Computed values

We ran PBEsol on Mg4ZnCd3Al4 (P-43m) and found that its ΔH_f is 0.1 eV/atom.
When Li2ThSnSe4 (P2/m) (-1% equibiaxial strain in (001)) is calculated with PBEsol, the cell volume per atom is 24 Å^3/atom.
We ran PET-OMat-S (machine-learned potential) on Ir4Fe (R-3m) and found that its K_0 is 252 GPa.
When MgCd3S3Se (Pm) is calculated with optB88-vdW, the orientationally averaged effective hole mass (harmonic average) is 0.362 mₑ.
When BeZnS2 (I-42d) is calculated with r²SCAN, the cell length a is 5.152 Å, the c is 10.13 Å, the mass density is 3.421 g/cm3, the average nearest-neighbor distance is 2.173 Å and the shortest interatomic distance involving Zn is 2.324 Å.
We ran PBEsol on W4CuAl3 (P3m1) and found that its ΔH_f is 0.2 eV/atom.
We ran PBEsol on InAlSb2 (P-4m2) (+2% equibiaxial strain in (001)) and found that its cell volume per atom is 32 Å^3/atom.
We ran HSE06 on BaAl2Si2O8 (P-3) and found that its computed smallest direct gap is 6.896 eV.
We ran PBEsol on Ti2Ni2GeSi (R3m) and found that its C13 is 96.01 GPa, its C33 is 306.2 GPa, its C44 is 91.10 GPa, its VRH Poisson's ratio is 0.258, its v_L (polycrystal) is 6.955 km/s and its shear sound speed (polycrystalline) is 3.975 km/s.
We ran MACE-MPA-0 (machine-learned potential) on K2NaBi (P6_3/mmc) and found that its K_0 is 14 GPa.
When Ba6InGaO10 (I-42m) is calculated with HSE06, the cell volume per atom is 18 Å^3/atom.
We ran PBEsol on PbCd2SSe2 (P-3m1) and found that its C44 is 33.98 GPa, its VRH Poisson's ratio is 0.320, its v_L (polycrystal) is 3.781 km/s, its shear sound speed (polycrystalline) is 1.946 km/s and its Debye temperature from elastic constants is 227.0 K.
We ran HISS on Cd4Zn4S5Se3 (R3m) and found that its computed smallest direct gap is 2.102 eV.
We ran PBEsol on ScFeB2O6 (R-3) (remark: not the ground state) and found that its Debye temperature from elastic constants is 736.9 K.
We ran r²SCAN on MnFe (P-6m2) (remark: without LO-TO splitting) and found that its highest optical phonon frequency at Γ is 251 1/cm.
When Ba2MgCdZn2Se6 (C2/m) (+1.6% biaxial strain in the (010) plane, other dimensions held) is calculated with HSE06, the computed VBM–CBM gap is 2.8 eV.